{"formula": "KNCO", "sg": "R3m, #160", "xc": "PBEsol", "frequency of the lowest Γ-point optical mode (negative values denote imaginary frequencies) [cm-1]": 116.6, "average electronic part of the relative permittivity": 2.078, "polarization-averaged long-wavelength refractive index": 1.442, "Δn (n_e − n_o)": 0.232}
{"formula": "Ca2GeTe2F2", "sg": "P-4m2", "xc": "PET-MAD-S 1.6 (machine-learned potential)", "frequency of the lowest Γ-point optical mode (negative values denote imaginary frequencies) [cm-1]": 14.99}
{"formula": "Hf2Ge", "sg": "I4/mcm, #140", "xc": "optB88-vdW", "density of states N(E) averaged over approximately E_F ± 0.2 eV [states/eV per atom]": 0.388}
{"formula": "TaMoSi", "sg": "Cmcm, #63", "xc": "BLYP", "remark": "doubtful: it includes the strain energy of another functional's geometry", "ΔE_f [eV per atom]": -0.15}
{"formula": "SbN9", "sg": "R-3", "case": "at 6 GPa", "xc": "evGW@r2SCAN", "computed min. direct gap [eV]": 4.240}
{"formula": "Na3ScP2O8", "sg": "C2/m, #12", "xc": "r2SCAN+D3(BJ)-ATM", "harmonic average of the effective mass of holes over crystal directions [m_0]": 2.985}
{"formula": "ordered In0.5Al0.5As0.25Sb0.75", "sg": "P3m1, #156", "xc": "r2SCAN", "average volume per atom [Å^3/atom]": 30.5}
{"formula": "NaHgSbSe4", "sg": "I-4, #82", "xc": "MACE-MPA-0 (machine-learned potential)", "remark": "doubtful: it relaxed to a cell whose proportions differ from the given one's by over 8%", "c44 [GPa]": 4.66, "Poisson's ratio (Hill)": 0.352, "polycrystalline P-wave velocity [km s⁻¹]": 1.908, "isotropic aggregate V_S [km s⁻¹]": 0.913, "Debye temperature (elastic) [K]": 94.13}